Calculated properties

the product complex of the gas-phase ligand exchange Ni(tmeda)Cl2 + Al(CH3)3 → Ni(tmeda)(CH3)Cl + Al(CH3)2Cl (triplet; tmeda: tetramethylethylenediamine) was studied in ωB97X-V, where its Cl-Al distance (additional bond between the two reactants) equals 2.27 Å, its Cl-Al Mayer bond order (additional bond between the two reactants) equals 0.68, its total Hirshfeld charge on the first reactant's atoms equals 0.28 e and its net spin population on the first reactant's atoms equals 1.80.